First-principles data

PBEsol+SOC run on RhPt4, (110) film, about 9 Å thick ({210} on the underlying cubic axes) finished: density of states within about 0.2 eV of the Fermi level = 1.617 states/eV per atom
r2SCAN run on Hf₆NbC₇ (R-3m, no. 166) finished: density of states within about 0.4 eV of the Fermi level = 0.178 states/eV per atom
optB88-vdW run on Pt₉Sn₂Bi (P4/mmm, no. 123), V_Sn[0], 24-atom cell, from the pure elements (remark: doubtful: it includes the strain energy of another functional's geometry) finished: defect formation energy = 0.64 eV
HLE17 run on TiMo₃Te₈ (Cm, no. 8), V_Te[0] (site 2 of 4), 24-atom cell finished: density of states within about 0.4 eV of the Fermi level = 0.575 states/eV per atom